Calculated properties

| crystal | symmetry | case | method | surface energy [J/m2] |
|---|---|---|---|---|
| Zn5AgCu4 | #123 | (001) surface | r²SCAN | 1.14 |
| CaBa4LiSi8B4O28 | #42 | (111) surface | GGA-PBEsol | 0.88 |
| Cu4Zr3Si2 | #189 | (30-31) surface | r²SCAN | 2.12 |
| ZnBaGeS4 | #23 | (010) surface | r²SCAN | 0.30 |
| SbSeI | #62 | (103) surface | r²SCAN+rVV10 | 0.26 |
| Sc4P3Te | P63/mmc | (10-12) surface | r²SCAN | 1.25 |
| RuAsTe | P21/c | (001) surface | r²SCAN | 1.12 |
| MnCo6Al5 | Cmmm | (112) surface | r²SCAN | 2.61 |
| CdMgSi2P4 | #82 | (101) surface | r²SCAN | 1.03 |
| CoMnB | #69 | (101) surface | r²SCAN | 2.46 |
| LaAg2Cd | Fm-3m | (211) surface | r²SCAN | 0.88 |
| Cu2SBr | #122 | (211) surface | r²SCAN+rVV10 | 0.55 |
| Mg2Sc6N | #225 | (100) surface | r²SCAN | 1.24 |
| Al15GaCu16Se16S16 | #5 | (201) surface | r²SCAN | 0.53 |
| DyIr2Si2 | I4/mmm | (103) surface | r²SCAN | 1.89 |
| LiY2Si2 | P4/mbm | (301) surface | r²SCAN | 1.23 |